DFT results

compound	space group	case	functional	remark	result	measured
orthorhombic Na2Se5Si2	Cmcm, No. 63	neutral silicon vacancy (site 1 of 2), supercell of 36 atoms	HSE06	-	computed widest gap near the Fermi level 2.097 eV; computed gap between filled and empty levels 2.097 eV	-
cubic perovskite CdCsF3	-	neutral cadmium vacancy, 40-atom cell, chemical potentials of the pure elements	PET-OMat-S (machine-learned potential)	-	formation energy 6.69 eV	-
trigonal AgP2S6Sc	P-31c, No. 163	-	PBE+D3(BJ)	-	formation energy -0.76 eV/atom	-
trigonal Co3Fe3NiPd2	P31m, No. 157	(10-10) slab, 15.4 Å thick	PBEsol	doubtful	net magnetic moment 1.62 μB/atom	-
rhombohedral AuZn	R-3m, No. 166	-	r²SCAN+D4	-	density of states within about 0.4 eV of the Fermi level 0.221 states/eV per atom	-
TaMo2Cu2Al6	Cm	neutral Al vacancy (next to 6 Al, 2 Cu, 3 Mo and 1 Ta), 33-atom cell	PBE	-	mean outward shift of the defect site's first shell of neighbours -0.059 Å; largest shift of a host atom 0.427 Å	-
monoclinic S2SeTeZr2	Pm, No. 6	-	PBE	doubtful	density of states within about 0.2 eV of the Fermi level 0.128 states/eV per atom	-
Cd5ZnP2BiAs	Amm2	-	PBEsol	doubtful: the cell and its end members may not have kept one structure	energy of mixing from Cd5ZnP2As2 and Cd5ZnP2Bi2 in the Cmmm structure -10.13 meV/atom	-
ZrO2	Pnma	(010) surface, 6.0 Å film	HSE06	-	electron affinity 2.20 eV	ZrO2 (phase not stated): electron affinity 2.07 eV
zinc-blende AlN	-	neutral nitrogen self-interstitial, Al-rich limit, 32-atom supercell	PBEsol	-	formation energy 8.17 eV	-
wurtzite SeZn	-	(11-20) slab, 6.0 Å thick	PBE0@PBE	-	electron affinity 2.92 eV	SeZn (cubic, F-43m): electron affinity 4.09 eV
trigonal SSeZr	P3m1, No. 156	2D slab, layer count 1	PBE+D3(BJ)	-	electron affinity 5.14 eV	-
pyrite-type IrO2	-	(110) slab, 5.2 Å thick	PBEsol	doubtful: the cells may differ in a second way, such as a distortion that only some of them made, so their differences needn't come from the stated change	work function 5.51 eV	-
monoclinic S3SeTi2	Cm, No. 8	2D slab, 2 monolayers	PBE+rVV10L	doubtful	electron affinity 5.88 eV	-
LiAg2	P-3m1	-	PBEsol	without LO-TO splitting	highest zone-center phonon frequency 384 cm-1	-
orthorhombic O5Ta2	Cmmm, No. 65	(010) slab, 6.6 Å thick	PBE	-	electron affinity 3.66 eV	O5Ta2 (phase not stated): electron affinity 3.3 eV